Computed values

Within PET-MAD-S 1.6 (machine-learned potential), ScAlN2 (space group C2/m) is found to have an enthalpy of formation of -1.75 eV/atom.
CGaTa2 MAX phase (space group P6_3/mmc, no. 194) (+2.4% strain applied along the [1-100] axis) was studied in DFT-r2SCAN, where its mean density of states in a window of roughly ±0.2 eV centred on EF equals 0.387 states/eV per atom, its strain energy equals 6.407 meV/atom and its uniaxial stress σ (positive in tension) equals 5.906 GPa.
Within PET-OMAD-S (machine-learned potential), ordered Ga0.4Al0.6N (space group R3m, no. 160) is found to have a bulk modulus of 189 GPa.
Within DFT-HSE06, N2SSbTi4 (space group P-6m2, no. 187) is found to have a calculated band gap of 0.00 eV.
AlCuGa (space group F-43m, no. 216) was studied in SevenNet-0 (machine-learned potential), where its enthalpy of formation equals -0.14 eV/atom.
InLa3Tl (space group Imm2, no. 44) was studied in DFT-HSE06, where its calculated band gap equals 0.00 eV.
Within SevenNet-0 (machine-learned potential), ClO6PtRb (space group P312, no. 149) is found to have a single-crystal elastic constant C44 of 17.01 GPa, a Poisson's ratio (Voigt–Reuss–Hill average) of 0.318, a longitudinal acoustic velocity (polycrystalline average) of 4.409 km s⁻¹, a shear sound speed (polycrystalline) of 2.280 km s⁻¹ and an elastic Debye temperature θD of 305.6 K.
Within DFT-PBEsol, AuIn2 (space group Fm-3m, no. 225) is found to have a dimensionless electron–phonon coupling λel-ph of 0.394 and an electron mean free path λ (300 K) of 15.40 nm.
Within TM, AlGa2NP2 (space group P3m1, no. 156) (+2% (0001) biaxial strain) is found to have an average in-plane stress (σxx + σyy)/2 (tensile > 0) of 4.176 GPa.
Within EAM (force field), Ag3Al (space group Imm2, no. 44) is found to have an average volume per atom of 17.0 A^3/atom.
CdF6KSc (space group P312, no. 149) was studied in DFT-HSE06 (remark: without LO-TO splitting), where its highest Γ-point phonon frequency equals 481 cm-1.
Within DFT-HSE06, BaGeSiZn2 (space group I4mm, no. 107) is found to have a single-crystal elastic constant C33 of 97.07 GPa, a single-crystal elastic constant C44 of 26.84 GPa, a Poisson's ratio (Voigt–Reuss–Hill average) of 0.263, a longitudinal acoustic velocity (polycrystalline average) of 4.279 km s⁻¹, a shear sound speed (polycrystalline) of 2.428 km s⁻¹ and an elastic Debye temperature θD of 290.3 K.
Mg2Zn3O5 (space group I-4m2) (-1% biaxial strain in the (001) plane) was studied in DFT-r2SCAN, where its unit cell dimension a equals 3.196 angstrom, its c equals 23.05 angstrom, its crystallographic density Dx equals 4.580 g/cm^3, its mean distance to the closest neighbouring atom equals 1.966 angstrom, its shortest bond length from Zn to its first coordination sphere equals 1.973 angstrom and its first-shell Zn bond distance (max.) equals 1.978 angstrom.
Within DFT-HSE06, CuMgTiZn (space group F-43m, no. 216) (at 10 GPa) is found to have an average volume per atom of 14.1 A^3/atom.
B2BaO6Zr (space group R-3, no. 148) was studied in DFT-r2SCAN (remark: without LO-TO splitting), where its highest Γ-point phonon frequency equals 1254 cm-1.
Within MS-PBEl, Au2Cd2MgY (space group P-3m1, no. 164) (+1.5% (0001) biaxial strain) is found to have an average volume per atom of 21.6 A^3/atom.
CaMn2O8 (space group P-3m1) was studied in rVV10, where its GH equals 12.95 GPa, its VRH Young's modulus equals 33.40 GPa, its single-crystal elastic constant C11 equals 74.57 GPa, its single-crystal elastic constant C12 equals 24.08 GPa and its single-crystal elastic constant C13 equals 16.23 GPa.
AsBi3CdGe2Mg (space group P1, no. 1) was studied in DFT-PBEsol, where its mean nearest-neighbour (NN) distance of bismuth for a coordination number of 4 equals 2.816 angstrom.
Within DFT-HSE06, Al3B2As5 (space group Imm2) (on the lattice of Al3B2P5) is found to have a calculated band gap of 0.78 eV.
Within DFT-PBEsol, Bi2SiO5 (space group Cmc21) (-1% uniaxial strain along [100]) (remark: without LO-TO splitting) is found to have a highest Γ-point phonon frequency of 1004 cm-1.
Within DFT-PBEsol, Zr3AuN (space group Pm-3m) is found to have an enthalpy of formation of -1.08 eV/atom.
GeO8Si2Ti (space group Immm, no. 71) (+1.6% equibiaxial strain in (001), other strain components zero) was studied in optB88-vdW, where its calculated band gap equals 1.47 eV.
C4TiV3 (space group Pmm2, no. 25) was studied in DFT-r2SCAN, where its mean density of states in a window of roughly ±0.2 eV centred on EF equals 0.536 states/eV per atom.
B2Co2FePt (space group Fmm2, no. 42) was studied in PBEsol+DMFT, where its calculated band gap equals 0.00 eV.
AlCaNbO6Sr (space group F-43m, no. 216) was studied in TM, where its hole effective mass (harmonic mean over directions) equals 1.145 m_0.
Within DFT-r2SCAN, ordered Ta3.5Nb0.5Pt (space group Amm2, no. 38) is found to have a mean nearest-neighbour (NN) distance of tantalum for a coordination number of 14 of 3.036 angstrom.
BaO (space group P6_3mc, no. 186) was studied in DFT-HSE06, where its calculated band gap equals 3.51 eV. In the lab, BaO (phase not stated) shows a band gap of 3.8 eV (123 to 303 K).
AgBa2TlI6 (space group R3) (on the lattice of KBa2TlI6) was studied in DFT-HSE06, where its calculated direct band gap equals 4.177 eV.
AlBrS (space group C2/m, no. 12) was studied in r2SCAN+D3(BJ), where its average volume per atom equals 25.9 A^3/atom.
ordered Mg0.5Zn0.5S (space group I-42d, no. 122) was studied in LDA+U, where its static k value equals 7.5.
Within DFT-PBEsol, CoMn (space group R-3m, no. 166) (remark: without LO-TO splitting) is found to have a highest Γ-point phonon frequency of 284 cm-1.
AuZn (space group R-3m, no. 166) ((4+4) SL) was studied in DFT-HSE06, where its mean density of states in a window of roughly ±0.4 eV centred on EF equals 0.263 states/eV per atom.